* a-HfO$_{2}$ slab with 6.7 surface OH per nm², tetrakis(ethylmethylamido)hafnium adsorbed on a full inhibitor layer of butanethiol (bound by BuSH + OH* → C4H9S* + H2O; 3.3 per nm²), less one molecule per cell,, in-plane cell area 1.19 nm²: transition-state theory on optB88-vdW//r2SCAN+rVV10 (remark: not checked against measurements; one patch of a glass that a learned potential made; with estimated vibrations) molecular desorption activation energy from the local Arrhenius slope at 250 °C 1.38 eV, 150 °C rate constant for desorption as the intact molecule, as log10(k/s⁻¹) 3.9, 250 °C rate constant for desorption as the intact molecule, as log10(k/s⁻¹) 7.1, 350 °C rate constant for desorption as the intact molecule, as log10(k/s⁻¹) 9.2
* a-Si$_{3}$N$_{4}$ with an areal density of 4.3 per nm² for NH$_{2}$ and 4.3 per nm² for NH, tricarbonyl(1,3-cyclohexadiene)ruthenium adsorbed on a full inhibitor layer of acetylacetone (enol) (bound by Hacac + NH2* → C5H7O2* + NH3; 3.4 per nm²), less one molecule per cell,, in-plane cell area 1.16 nm²: transition-state theory on HSE06-D3(BJ)//r2SCAN+rVV10 (remark: not checked against measurements; one patch of a glass that a learned potential made; the slab has a lower form; with estimated vibrations) molecular desorption activation energy from the local Arrhenius slope at 250 °C 0.65 eV, 150 °C rate constant for desorption as the intact molecule, as log10(k/s⁻¹) 10.3, 250 °C rate constant for desorption as the intact molecule, as log10(k/s⁻¹) 11.8, 350 °C rate constant for desorption as the intact molecule, as log10(k/s⁻¹) 12.8
* clean (110) facet of W, bis(dimethylamino)dimethylsilane adsorbed, in-plane cell area 1.13 nm²: transition-state theory on optB88-vdW//r2SCAN+rVV10 (remark: not checked against measurements) molecular desorption activation energy from the local Arrhenius slope at 250 °C 1.54 eV, 150 °C rate constant for desorption as the intact molecule, as log10(k/s⁻¹) 2.5, 250 °C rate constant for desorption as the intact molecule, as log10(k/s⁻¹) 6.1, 350 °C rate constant for desorption as the intact molecule, as log10(k/s⁻¹) 8.4, 450 °C rate constant for desorption as the intact molecule, as log10(k/s⁻¹) 10.1
* clean (0001) facet of Ru, RuO4 adsorbed on a full inhibitor layer of hexanethiol (bound by HexSH → C6H13S* + ½ H2; 5.7 per nm²), less one molecule per cell,, in-plane cell area 1.57 nm²: transition-state theory on r2SCAN+rVV10 (remark: not checked against measurements; with estimated vibrations) molecular desorption activation energy from the local Arrhenius slope at 250 °C 4.21 eV, log10(ν$_{des}$ / s⁻¹) for desorption of the intact molecule at 250 °C 17.7, 150 °C rate constant for desorption as the intact molecule, as log10(k/s⁻¹) -32.5, 250 °C rate constant for desorption as the intact molecule, as log10(k/s⁻¹) -22.9, 350 °C rate constant for desorption as the intact molecule, as log10(k/s⁻¹) -16.4
* methyl-terminated amorphous SiO$_{2}$ with residual OH (2.8 Si-CH$_{3}$ and 1.4 OH per nm²), a model of SiOCH, tetrakis(dimethylamido)hafnium adsorbed on a full inhibitor layer of bis(dimethylamino)dimethylsilane (bound by SiMe2(NMe2)2 + H* → SiC4H12N* + C2H7N; 0.7 per nm²), in-plane cell area 1.45 nm²: transition-state theory on HSE06-D3(BJ)//r2SCAN+rVV10 (remark: not checked against measurements; one patch of a glass that a learned potential made; the slab may have a lower form; with estimated vibrations) molecular desorption activation energy from the local Arrhenius slope at 250 °C 0.82 eV, 150 °C rate constant for desorption as the intact molecule, as log10(k/s⁻¹) 9.2, 250 °C rate constant for desorption as the intact molecule, as log10(k/s⁻¹) 11.2, 350 °C rate constant for desorption as the intact molecule, as log10(k/s⁻¹) 12.4
* clean (100) surface of TiN, bis(ethylbenzene)molybdenum adsorbed on a full inhibitor layer of aniline (bound by aniline → C6H6N* + ½ H2; 4.5 per nm²), in-plane cell area 1.78 nm²: transition-state theory on optB88-vdW//r2SCAN+rVV10 (remark: not checked against measurements; a structure isn't fully relaxed; with estimated vibrations) molecular desorption activation energy from the local Arrhenius slope at 250 °C 0.80 eV, 150 °C rate constant for desorption as the intact molecule, as log10(k/s⁻¹) 8.9, 250 °C rate constant for desorption as the intact molecule, as log10(k/s⁻¹) 10.8, 350 °C rate constant for desorption as the intact molecule, as log10(k/s⁻¹) 12.0
* clean (110) facet of Mo, MoO2Cl2 adsorbed on a full inhibitor layer of trimethoxy(propyl)silane (bound by Si(nPr)(OMe)3 → SiC5H13O2* + CH2O* + ½ H2; 2.0 per nm²), in-plane cell area 1.54 nm²: transition-state theory on r2SCAN+rVV10 (remark: not checked against measurements; it binds more strongly between the inhibitors; the adsorbed precursor is ionized, so this holds only at about one per cell; with estimated vibrations) molecular desorption activation energy from the local Arrhenius slope at 400 °C 0.96 eV, log10(ν$_{des}$ / s⁻¹) for desorption of the intact molecule at 400 °C 16.4, 250 °C rate constant for desorption as the intact molecule, as log10(k/s⁻¹) 7.2, 400 °C rate constant for desorption as the intact molecule, as log10(k/s⁻¹) 9.3, 550 °C rate constant for desorption as the intact molecule, as log10(k/s⁻¹) 10.5
* clean (0001) facet of Co, tricarbonyl(trimethylenemethane)ruthenium adsorbed on a full inhibitor layer of (dimethylamino)trimethylsilane (bound by SiMe3(NMe2) → SiC5H14N* + ½ H2; 2.0 per nm²), less one molecule per cell,, in-plane cell area 1.47 nm²: transition-state theory on rev-vdW-DF2//r2SCAN+rVV10 (remark: not checked against measurements; with estimated vibrations) molecular desorption activation energy from the local Arrhenius slope at 250 °C 2.96 eV, 150 °C rate constant for desorption as the intact molecule, as log10(k/s⁻¹) -17.1, 250 °C rate constant for desorption as the intact molecule, as log10(k/s⁻¹) -10.4, 350 °C rate constant for desorption as the intact molecule, as log10(k/s⁻¹) -5.8